Calculated properties

| Compound | Space group | Case | Functional | Remark | Result |
|---|---|---|---|---|---|
| ordered ZnS<sub>0.6</sub>Se<sub>0.4</sub> | #119 | Al<sub>Zn</sub> center (next to 4 S), on 1 of 25 sublattice sites | PBEsol | doubtful | substitution energy 0.85 eV |
| ScGaN2 | R-3m | neutral Ga vacancy, under +1% of biaxial strain in the (0001) plane ({111} on the underlying cubic axes), 28-atom cell | PBE | - | mean outward shift of the defect site's first shell of neighbours 0.156 Å; largest shift of a host atom 0.163 Å |
| Zn2SeTe | P3m1 | (11-20) surface, 6.1 Å film | HSE06@PBE | - | electron affinity 3.20 eV |
| ordered In<sub>0.5</sub>Ga<sub>0.5</sub>Sb | #156 | (11-20) facet, 6.7 Å thick | HSE06 | - | ionization potential 5.27 eV |